Simulation summary

Within LAK on r²SCAN geometries, Mo-doped β-Ga2O3 (C2/m, 2.5% of Ga sites substituted, 9.5×10²⁰ cm⁻³) (dopants: neutral and periodic, site neighbors: 6 O, lattice: undoped r2SCAN, SOC: off) (remark: not checked against measurements) is found to have a calculated mean energy of the second-lowest majority-spin Mo d level in the gap (above the valence band edge) of 2.57 eV, a calculated bottom of the second-lowest majority-spin Mo d level in the gap (above the valence band edge) of 2.53 eV, a calculated top of the second-lowest majority-spin Mo d level in the gap (above the valence band edge) of 2.61 eV, a filling of the second-lowest majority-spin Mo d level in the gap of 100 % and a share on Mo of the second-lowest majority-spin Mo d level in the gap of 79 %.